When Al8 C3 N4 (Cm) is calculated with r2SCANh, the net spin moment is 0.00 μ_B/atom.

When Pd1 Pt1 Si2 (Pmc2₁) is calculated with DFT (r2SCAN), the net spin moment is 0.00 μ_B/atom.

We ran DFT (r2SCAN) on Pt3 Sn1 (P6̄m2) and found that its net spin moment is 0.00 μ_B/atom.

When Sr18BiV11O48 (Cm) is calculated with DFT (r2SCAN), the net spin moment is 0.00 μ_B/atom.

We ran DFT (r2SCAN) on InZr2S3 (P-6m2) (remark: the magnetic order is undecided) and found that its net spin moment is 0.12 μ_B/atom.

We ran DFT (r2SCAN) on Hf8ON7 (Fm-3m) and found that its net spin moment is 0.00 μ_B/atom.

We ran r2SCAN+rVV10 on Cs1 Na2 O4 Rb1 Ti1 (Ima2) and found that its net spin moment is 0.00 μ_B/atom.

When P6 Sb1 (C2/m) is calculated with r2SCAN+rVV10, the net spin moment is 0.00 μ_B/atom.